Calculated properties

* In in I4/mmm, at 4 GPa: PBE resistivity times mean free path, ρλ (in the basal plane) 6.538 10⁻¹⁶ Ω m², resistivity times mean free path, ρλ (along c) 7.474 10⁻¹⁶ Ω m²
* PtCu₂ in I4/mmm, tetragonal: PBE resistivity times mean free path, ρλ (in the basal plane) 7.548 10⁻¹⁶ Ω m², resistivity times mean free path, ρλ (along c) 10.72 10⁻¹⁶ Ω m²
* AgAl in P6̄m2, hexagonal: PBEsol resistivity times mean free path, ρλ (in the basal plane) 12.19 10⁻¹⁶ Ω m², resistivity times mean free path, ρλ (along c) 11.85 10⁻¹⁶ Ω m²
* Al₂AgCu in P6̄m2, hexagonal, on the lattice of Co2AgCu: PBEsol resistivity times mean free path, ρλ (in the basal plane) 10.43 10⁻¹⁶ Ω m², resistivity times mean free path, ρλ (along c) 8.096 10⁻¹⁶ Ω m²
* γ-molybdenum monocarbide, at 6 GPa: PBE resistivity times mean free path, ρλ (in the basal plane) 15.37 10⁻¹⁶ Ω m², resistivity times mean free path, ρλ (along c) 18.69 10⁻¹⁶ Ω m²
* Nb₂CO in P3m1, trigonal, on the lattice of Nb2CN: PBE resistivity times mean free path, ρλ (in the basal plane) 26.50 10⁻¹⁶ Ω m², resistivity times mean free path, ρλ (along c) 28.07 10⁻¹⁶ Ω m²
* hcp Sc in P63/mmc: PW91 resistivity times mean free path, ρλ (in the basal plane) 14.04 10⁻¹⁶ Ω m², resistivity times mean free path, ρλ (along c) 5.237 10⁻¹⁶ Ω m²
* LaGa₂ in P6/mmm, hexagonal: PBEsol resistivity times mean free path, ρλ (in the basal plane) 15.42 10⁻¹⁶ Ω m², resistivity times mean free path, ρλ (along c) 20.89 10⁻¹⁶ Ω m²
* Ru₂NiAg in R3̄m, rhombohedral: PBEsol resistivity times mean free path, ρλ (in the basal plane) 4.864 10⁻¹⁶ Ω m², resistivity times mean free path, ρλ (along c) 9.202 10⁻¹⁶ Ω m²
* RuIr in R3̄m, rhombohedral: PBEsol resistivity times mean free path, ρλ (in the basal plane) 3.899 10⁻¹⁶ Ω m², resistivity times mean free path, ρλ (along c) 5.182 10⁻¹⁶ Ω m²
* ScAu₂ in I4/mmm, tetragonal: PBEsol resistivity times mean free path, ρλ (in the basal plane) 15.76 10⁻¹⁶ Ω m², resistivity times mean free path, ρλ (along c) 16.95 10⁻¹⁶ Ω m²
* HfNbC₂ in P4/mmm, tetragonal: PBEsol resistivity times mean free path, ρλ (in the basal plane) 10.60 10⁻¹⁶ Ω m², resistivity times mean free path, ρλ (along c) 9.030 10⁻¹⁶ Ω m²
* MoTaC₂ in P3̄m1, trigonal: PBEsol resistivity times mean free path, ρλ (in the basal plane) 8.836 10⁻¹⁶ Ω m², resistivity times mean free path, ρλ (along c) 9.141 10⁻¹⁶ Ω m²
* NbRh in P4/mmm, tetragonal: AM05 resistivity times mean free path, ρλ (in the basal plane) 5.685 10⁻¹⁶ Ω m², resistivity times mean free path, ρλ (along c) 5.506 10⁻¹⁶ Ω m²
* TaS2 in R-3m: rev-vdW-DF2 resistivity times mean free path, ρλ (in the basal plane) 9.628 10⁻¹⁶ Ω m², resistivity times mean free path, ρλ (along c) 110.0 10⁻¹⁶ Ω m²
* hcp Y in P63/mmc: PBEsol resistivity times mean free path, ρλ (in the basal plane) 13.90 10⁻¹⁶ Ω m², resistivity times mean free path, ρλ (along c) 6.159 10⁻¹⁶ Ω m²
* ZrPtNiSi₂ in I4̄m2, tetragonal: PBE resistivity times mean free path, ρλ (in the basal plane) 12.60 10⁻¹⁶ Ω m², resistivity times mean free path, ρλ (along c) 7.941 10⁻¹⁶ Ω m², Poisson's ratio (Hill average) 0.338, longitudinal speed of sound in a polycrystal 5.412 km/s, transverse speed of sound in a polycrystal 2.680 km/s, elastic Debye temperature 362.6 K
* WNbC in P3m1, trigonal: PBEsol resistivity times mean free path, ρλ (in the basal plane) 11.32 10⁻¹⁶ Ω m², resistivity times mean free path, ρλ (along c) 9.424 10⁻¹⁶ Ω m²
* TiNbCN in R3m: PBE resistivity times mean free path, ρλ (in the basal plane) 7.245 10⁻¹⁶ Ω m², resistivity times mean free path, ρλ (along c) 13.35 10⁻¹⁶ Ω m²
* Al₂NiAg in R3m, rhombohedral, on the lattice of Co2NiAg: PBEsol resistivity times mean free path, ρλ (in the basal plane) 8.565 10⁻¹⁶ Ω m², resistivity times mean free path, ρλ (along c) 9.957 10⁻¹⁶ Ω m²
* RhCu in P6₃/mmc, hexagonal, on the lattice of CoCu: PBE resistivity times mean free path, ρλ (in the basal plane) 4.506 10⁻¹⁶ Ω m², resistivity times mean free path, ρλ (along c) 7.117 10⁻¹⁶ Ω m²
* AlB2-type niobium diboride, at 10 GPa: PBE resistivity times mean free path, ρλ (in the basal plane) 5.998 10⁻¹⁶ Ω m², resistivity times mean free path, ρλ (along c) 5.784 10⁻¹⁶ Ω m²
* TaMoSe₄ in P6̄m2, hexagonal: PBE+D3(BJ) resistivity times mean free path, ρλ (in the basal plane) 22.14 10⁻¹⁶ Ω m², resistivity times mean free path, ρλ (along c) 243.9 10⁻¹⁶ Ω m², Poisson's ratio (Hill average) 0.240
* L10 AuCu, at 4.5 GPa: PBE resistivity times mean free path, ρλ (in the basal plane) 7.905 10⁻¹⁶ Ω m², resistivity times mean free path, ρλ (along c) 8.966 10⁻¹⁶ Ω m²
* hexagonal close-packed thallium: PBE resistivity times mean free path, ρλ (in the basal plane) 13.50 10⁻¹⁶ Ω m², resistivity times mean free path, ρλ (along c) 9.080 10⁻¹⁶ Ω m², Poisson's ratio (Hill average) 0.411, longitudinal speed of sound in a polycrystal 1.765 km/s, transverse speed of sound in a polycrystal 0.686 km/s, elastic Debye temperature 73.67 K; vs expt.: Poisson's ratio = 0.454 (hcp), longitudinal speed of sound = 1630 m/s, or 1.63 km/s (hcp), transverse speed of sound = 480 m/s, or 0.48 km/s, Debye temperature = 96 K (moderate-temperature value)
* La₂CF in R3̄m, rhombohedral: PBEsol resistivity times mean free path, ρλ (in the basal plane) 15.08 10⁻¹⁶ Ω m², resistivity times mean free path, ρλ (along c) 18.72 10⁻¹⁶ Ω m²
* alpha-tungsten carbide: BLYP resistivity times mean free path, ρλ (in the basal plane) 23.77 10⁻¹⁶ Ω m², resistivity times mean free path, ρλ (along c) 29.81 10⁻¹⁶ Ω m²
* NbVC₂ in R3m, rhombohedral, on the lattice of NbSiC2: PBEsol resistivity times mean free path, ρλ (in the basal plane) 10.86 10⁻¹⁶ Ω m², resistivity times mean free path, ρλ (along c) 12.70 10⁻¹⁶ Ω m²
* TiAgAl₂ in R3m, rhombohedral: PBE resistivity times mean free path, ρλ (in the basal plane) 13.75 10⁻¹⁶ Ω m², resistivity times mean free path, ρλ (along c) 36.35 10⁻¹⁶ Ω m²
* NbGa3 in I4/mmm: PBEsol resistivity times mean free path, ρλ (in the basal plane) 51.22 10⁻¹⁶ Ω m², resistivity times mean free path, ρλ (along c) 35.49 10⁻¹⁶ Ω m²
* gamma titanium aluminide, at 3 GPa: PBE resistivity times mean free path, ρλ (in the basal plane) 8.153 10⁻¹⁶ Ω m², resistivity times mean free path, ρλ (along c) 10.30 10⁻¹⁶ Ω m²
* delta′-NbN in P63/mmc, at 15 GPa: PBE resistivity times mean free path, ρλ (in the basal plane) 24.18 10⁻¹⁶ Ω m², resistivity times mean free path, ρλ (along c) 16.35 10⁻¹⁶ Ω m²